1. GaAl₃Sb₄ (112̄0) (R3m, No. 160), 6.6 Å film: PBE mean distance to the nearest neighbour 2.690 Å, distance between the film's outermost nuclei 4.933 Å, shortest distance between two atoms 2.677 Å
2. fcc titanium (111), 19.0 Å film: PBE surface energy 1.84 J/m²; vs experiment: Ti (P63/mmc): mean surface energy = 1.7 J/m²
3. Sc₂TiSiO₇ (Cm, No. 8): PBEsol shear modulus (Hill average) 58.05 GPa, Young's modulus (Hill average) 153.9 GPa, Poisson's ratio (Hill average) 0.326, longitudinal speed of sound in a polycrystal 8.072 km/s, transverse speed of sound in a polycrystal 4.106 km/s
4. TiMoSe₄ (Pmma, No. 51), two-dimensional (2D) nanosheet, 3 layers: PBE+D3(BJ) density of states within about 0.2 eV of the Fermi level 0.560 states/eV per atom
5. silicon (C2/m, No. 12), neutral monovacancy (site 4 of 4), 48-atom cell: PBE (remark: doubtful: the moment doesn't fit the electron count, so bands are partly filled on this k-mesh) computed gap between filled and empty levels 0.000 eV
6. β-BaZn₂As₂ (101) (I4/mmm, No. 139), 11.7 Å film: PBEsol electron affinity 4.11 eV
7. NaAuPb (Fmmm, No. 69): r²SCAN+rVV10+SOC (remark: doubtful: it includes the strain energy of another functional's geometry) formation energy -0.21 eV per atom
8. W₂GeSi₃ (Cmmm, No. 65), vanadium replacing tungsten (next to 10 Si), 1 in 8: PBE density of states within about 0.4 eV of the Fermi level 0.207 states/eV per atom
9. rutile SnO2 (P42/mnm): PBEsol lattice constant a 4.769 Å, lattice constant c 3.213 Å; vs experiment: a = 4.74 Å
10. Ge₂HfN₄ (Cc, No. 9): revPBE computed widest gap near the Fermi level 1.522 eV, computed gap between filled and empty levels 1.522 eV
11. Ge₇Si₃ (R3m, No. 160): r²SCAN+rVV10 computed widest gap near the Fermi level 0.660 eV, computed gap between filled and empty levels 0.660 eV
12. MnPd4Zn (P21/m): PBE (remark: not the ground state) computed band gap 0.00 eV
13. WMoO₄ (Cm, No. 8): CHGNet 0.3.0+D3(BJ) (machine-learned potential) (remark: without LO-TO splitting) highest zone-center phonon 650 cm⁻¹
14. LiZnP, (110) film, about 8 Å thick, with Hg for the outermost Li: PBEsol density of states within about 0.2 eV of the Fermi level 0.365 states/eV per atom
15. MnCo2Ge (Fm-3m), neutral Ge-on-Co antisite, 32-atom cell: PBE mean outward shift of the defect site's first shell of neighbours 0.080 Å, largest shift of a host atom 0.142 Å
16. Ta₂Nb₄CN₂ (C2, No. 5): PBEsol (remark: doubtful: it includes the strain energy of another functional's geometry) formation energy -1.02 eV per atom
17. moganite (silica) (C2/c, No. 15): r2SCAN formation energy -3.06 eV per atom; vs experiment: SiO2 (amorphous): formation enthalpy = -903.49 kJ/mol (298.15 K)
18. HfTa₂C₃ (101̄0) (P3̄m1, No. 164), 5.5 Å film: PBEsol mean distance to the nearest neighbour 2.039 Å, distance between the film's outermost nuclei 4.325 Å, shortest distance between two atoms 1.984 Å
19. Hf₂Pd (I4/mmm, No. 139), zirconium replacing hafnium, 25% Zr: PW91 density of states within about 0.4 eV of the Fermi level 0.692 states/eV per atom
20. AlBAs₂ (P4̄m2, No. 115): MACE-MPA-0 (machine-learned potential) (remark: doubtful: the cell and its end members may not have kept one structure) energy of mixing from BAs and AlAs in the F-43m structure 220.9 meV/atom
21. Sn₃S₄Se₂ (C2/m, No. 12), two-dimensional (2D) nanosheet, 2 layers: r²SCAN+D3(BJ) ionization energy 6.40 eV
22. PdPb2 (I4/mcm): PBE density of states within about 0.2 eV of the Fermi level 0.488 states/eV per atom
23. WMoTe₄ (Cm, No. 8): PBE+D3(BJ) (remark: without LO-TO splitting) highest zone-center phonon 277 cm⁻¹
24. TaSi2 (P3212), neutral Si vacancy, 27-atom cell, Si-rich: PBE formation energy 2.13 eV
25. Zn₄SSeTe₂ (Cm, No. 8), neutral oxygen in an interstitial position, 32-atom cell, from the pure elements: PBE formation energy -0.23 eV
26. AlBN₂ (010) (Pmc2₁, No. 26), 15.0 Å film: LDA (remark: doubtful: it includes the strain energy of another functional's geometry) surface energy 3.09 J/m²
27. MgCoGeO4 (Imma), neutral Mg-on-Co antisite, 28-atom cell, from the pure elements: r2SCAN (remark: doubtful: it includes the strain energy of another functional's geometry) formation energy -3.69 eV
28. AuCuSn₂ (101̄0) (P3̄m1, No. 164), 3.7 Å film: PBE mean distance to the nearest neighbour 2.662 Å, distance between the film's outermost nuclei 1.913 Å, shortest distance between two atoms 2.661 Å
29. ScBiO2Se (Cmcm): r2SCAN formation energy -2.07 eV per atom
30. ThCr2Si2-type BaNi₂As₂ (101), 11.6 Å film: PBEsol work function 4.17 eV
31. ZnPtAs₂ (112̄0) (R3m, No. 160), 8.2 Å film: PBE computed band gap 0.00 eV
32. zinc silicon phosphide (112̄0) (R3m, No. 160), 7.5 Å film: PBEsol ionization energy 5.33 eV